- the gas-phase dissociation Ag(CO) → Ag + CO: CCSD(T)//ωB97X-D3(BJ) (remark: not checked against measurements) bond cleavage energy at 0 K 0.02 eV
- reaction ZrCl2(g) → ZrCl(g) + Cl(g): CCSD(T)//ωB97X-D3(BJ) (remark: not checked against measurements; a ground state's spin is unsure) bond cleavage energy at 0 K 5.45 eV
- dissociation of gaseous ZrF4(PH3) into ZrF4 and PH3: r2SCAN-D4//ωB97X-D3(BJ) (remark: not checked against measurements) bond cleavage energy at 0 K 0.37 eV
- gas-phase dissociation TeMe(NHMe) → Te(NHMe) + CH3: r2SCAN-D4//ωB97X-D3(BJ) (remark: not checked against measurements) bond cleavage energy at 0 K 1.89 eV
- dissociation of gaseous CoF(OH) into CoF and OH: B2GP-PLYP-D3(BJ)//ωB97X-D3(BJ) (remark: not checked against measurements; an electronic state is unsure; a ground state's spin is unsure) bond cleavage energy at 0 K 4.41 eV
- dissociation of gaseous GeH(CF3) into GeH and CF3: ωB97M-V//ωB97X-D3(BJ) (remark: not checked against measurements) bond cleavage energy at 0 K 2.74 eV
- gas-phase dissociation MgCp(NHMe) → Mg(NHMe) + Cp: B2GP-PLYP-D3(BJ)//ωB97X-D3(BJ) (remark: not checked against measurements) bond cleavage energy at 0 K 3.57 eV
- gas-phase dissociation GeMeEt → GeMe + C2H5: ωB97M-V//ωB97X-D3(BJ) (remark: not checked against measurements) bond cleavage energy at 0 K 2.55 eV
- gas-phase dissociation InCl3(thf) → InCl2(thf) + Cl, thf: tetrahydrofuran: B2GP-PLYP-D3(BJ)//ωB97X-D3(BJ) (remark: not checked against measurements) bond cleavage energy at 0 K 3.96 eV
- reaction TiH2F(g) → TiH2(g) + F(g): r2SCAN-D4//ωB97X-D3(BJ) (remark: not checked against measurements) bond cleavage energy at 0 K 6.38 eV
- gas-phase dissociation GaH(OMe) → GaH + OCH3: ωB97M-V//ωB97X-D3(BJ) (remark: not checked against measurements) bond cleavage energy at 0 K 2.21 eV
- gas-phase dissociation GaMe2(OSiMe3) → GaMe(OSiMe3) + CH3: PBE0-D3(BJ)//ωB97X-D3(BJ) (remark: not checked against measurements) bond cleavage energy at 0 K 3.08 eV